W on Ga's site with added H near the interface of amorphous Al2O3 on β-Ga2O3(-201), 2.3 Å into β-Ga2O3 from interface 1; r²SCAN (remark: one site in one model; the passivant doesn't stay bonded at the defect; its depth differs with its charge; this method missed its lab check); O-H bond length (charge state +3) 0.973 Å; harmonic O-H stretch wavenumber (charge state +3) 3618 cm-1; anharmonic O-H stretch wavenumber (charge state +3) 3423 cm-1; harmonic O-D stretch wavenumber (charge state +3) 2634 cm-1; anharmonic O-D stretch wavenumber (charge state +3) 2530 cm-1
bixbyite In2O3 [#206], O_i-Zr_In, charge 0, spin 1/2, on the In site with 6 O at a mean 2.19 Å, about C1 symmetry, nucleus: Zr with 7 O at 2.01 to 2.23 Å, part of the defect, 2.01 Å from the atom with the most spin; PBEsol on HSE06 geometries (remark: this charge is never the stable one; the isotropic part is numerically unsure by about 3 MHz; the isotropic part lacks core polarization); isotropic ⁹¹Zr hyperfine coupling a 9.12 MHz
amorphous oxide of Ga and Zn in the atomic ratio 1:2, Zn atom (bonded to 5 O; to 4 O without the defect; 2.53 Å from the defect) at interstitial H (charge +1; as a hydroxyl; nearest metals Ga at 2.2 Å, Ga at 2.4 Å, Zn at 2.5 Å, Zn at 2.7 Å and Zn at 2.9 Å); HSE06 on r²SCAN geometries (remark: such values missed their lab check; a learned potential made the glass); quadrupole coupling C_Q of ⁶⁷Zn -20.4 MHz
reaction Ru(Me-amd)2(CO)2* → Ru(Me-amd)2(CO)* + CO* on Ru(10-15) precovered with 5.9 O per nm², 1.69 nm² cell, Me-amd: N,N'-dimethylacetamidinate; harmonic transition-state theory on RPBE//rev-vdW-DF2 (remark: the layer rearranges into a higher form than its reference, and a lower one may exist; the search may have missed a lower arrangement of the layer; only an estimate, as no saddle converged; may be too fast, as any rise to the separated fragments isn't counted; the reactant is unbound in this method, so this means little); log10 of the forward rate constant in s⁻¹ (200 °C) 9.6; log10 of the forward rate constant in s⁻¹ (300 °C) 10.3; log10 of the forward rate constant in s⁻¹ (400 °C) 10.7
HfO2 [#29], Zr_Hf-N_O, charge 0, spin 1/2, on the O site with 3 Hf at a mean 2.10 Å, about C1 symmetry, nucleus: O with 4 Hf at 2.12 to 2.26 Å, 2.8 Å from the atom with the most spin; r²SCAN on HSE06 geometries (remark: the electron may be partly the host's own; in a test radical the isotropic part was over 25% off the all-electron value); isotropic ¹⁷O hyperfine coupling a -9.98 MHz; axial ¹⁷O hyperfine coupling b (A∥ = a + 2b) -4.74 MHz
one Cr atom on free-standing pristine graphene, at 2% biaxial tension; r²SCAN+rVV10 (remark: not checked against measurements; assumes that the spin changes freely); barrier to pass through the sheet from where it lands 7.64 eV
amorphous In-Ga-Zn oxide (In:Ga:Zn = 1:1:4), Zn atom (bonded to 4 O; to 5 O without the defect; 2.45 Å from the defect) at an O vacancy with one H 4.2 Å away (charge -1; as H on metal; the missing O was bonded to 1 In and 3 Zn; the metals nearest to the vacant site are Ga at 1.5 Å, In at 1.8 Å, Zn at 2.5 Å, Zn at 2.6 Å and Zn at 3.3 Å); r²SCAN (remark: such values missed their lab check; a learned potential made the glass; metals trap two of the electrons, and in HSE06 such forms are almost never as stable as charge +1); quadrupole coupling C_Q of ⁶⁷Zn 29.1 MHz; field-gradient asymmetry η 0.07
Si/Ce co-doped tetragonal HfO2 (P42/nmc) with 3.12% Si and 3.12% Ce on the cation sites, stress-free, Hf30SiCeO64 SQS supercell, one configuration; r²SCAN+rVV10 (remark: the tetragonal cell is distorted, and is tetragonal only on average); density 10.193 g/cm³; effective polar phonon frequency 251 cm-1
zircon (O4SiZr), P_Si-N_O, charge -1, spin 1/2, about C1 symmetry, nucleus: Zr with 8 O at 2.20 to 2.32 Å, with the most spin; DD-PBE0 on HSE06 geometries (remark: hardly checked against measurements for such a metal; this charge is never the stable one; much of the isotropic part may be the PAW potential's error; the isotropic part is numerically unsure by about 3 MHz; the orbital term is left out, and may be large; the isotropic part lacks core polarization); isotropic ⁹¹Zr hyperfine coupling a 180 MHz
amorphous oxide of Ga and Zn in the atomic ratio 5:1, O atom (bonded to 2 Ga and 1 Zn at 1.83 to 1.91 Å) (the higher in coupling of 2 such), defect-free quenched configuration #6; r²SCAN (remark: such values missed their lab check; a learned potential made the glass); quadrupole coupling C_Q of ¹⁷O 5.09 MHz; field-gradient asymmetry η 0.67
Ga2O3 with an amorphous structure, O atom (bonded to 2 Ga; to 3 Ga without the defect; 1.44 Å from the defect) at an O vacancy holding two H (charge +2; as one H on metal and a hydroxyl; the missing O was bonded to 3 Ga; nearest metals Ga at 1.8 Å, Ga at 1.8 Å, Ga at 2.3 Å, Ga at 2.9 Å and Ga at 3.3 Å); r²SCAN (remark: such values missed their lab check; a learned potential made the glass); quadrupole coupling C_Q of ¹⁷O -5.31 MHz; field-gradient asymmetry η 0.82
AlCTi2 [#194], Sc diffusion by exchange with a vacancy, occupying the Al lattice site, associated with a missing Al atom; optB86b-vdW on r²SCAN geometries (remark: not checked against measurements; a structure wasn't relaxed in its final electronic state); solute-vacancy binding energy (positive if they attract) 0.00 eV
Mg on Hf's site near the interface of monoclinic HfO2(001) on amorphous SiO2, 1.2 Å into the monoclinic HfO2 from interface 2, at a site bonded to 7 O; HSE06 (remark: one site in one model; a metastable level; involves a charge at which the stack's own anions bond to each other; this method missed its lab check; includes rebonding); vertical level above valence band of monoclinic HfO2 (charge +2 to +1) 5.44 eV; relaxation energy after the vertical transition (charge +2 to +1) 3.83 eV; mass-weighted displacement ΔQ between the charge states (+2/+1) 8.6 amu^½ Å
reaction CHCCHC* → 2 CHC* on Ni/Si-terminated NiSi(010) (axes b < a < c); harmonic transition-state theory on optB88-vdW//rev-vdW-DF2 (remark: the same calculation in rev-vdW-DF2 missed its lab check on barriers; the surface itself rearranges); log10 of the forward rate constant in s⁻¹ (200 °C) 0.8; log10 of the forward rate constant in s⁻¹ (300 °C) 3.1; log10 of the forward rate constant in s⁻¹ (400 °C) 4.7; log10 of the backward rate constant in s⁻¹ (300 °C, per site at unit coverages) 5.1
C-type O3Sc2, Ru_Sc defect, substitutional site 8a, coordination number 6 with O ligands, mean bond length at the site 2.12 Å; DD-RSH-CAM; distance from the Ru atom to its nearest neighbour, O (charge +4) 1.86 Å; displacement of the Ru atom from the lattice site (charge +4) 0.10 Å; distance from the Ru atom to its nearest neighbour, O (charge +2) 1.94 Å; displacement of the Ru atom from the lattice site (charge +2) 0.00 Å; distance from the Ru atom to its nearest neighbour, O (charge +1) 2.00 Å; displacement of the Ru atom from the lattice site (charge +1) 0.00 Å
SiTi [#62], interstitial Br diffusion, parallel to [010], the direction of highest diffusivity, at equilibrium Br replaces one Si and pushes it off its site; r²SCAN + harmonic transition-state theory (remark: not checked against measurements; the lowest interstitial has a host atom off its site, which may take a high barrier to reach; in the undisturbed crystal it would dissolve less, bind to vacancies more strongly and perhaps move faster; the small cell strains the interstitial, raising its energy; the small cell strains the saddle, raising its energy; one saddle of the network is mostly a move of host atoms, with an assumed prefactor; most of the impurity would be trapped at vacancies, so a measured diffusivity would be lower; reaching this path from the most stable site may cost more); log10 of the diffusivity in m²/s (100 °C) -27.1; log10 of the diffusivity in m²/s (400 °C) -18.2; log10 of the diffusivity in m²/s (800 °C) -14.1; activation energy of diffusion (Arrhenius slope at 400 °C) 1.48 eV; log10 of the diffusion prefactor D0 in m²/s (400 °C) -7.1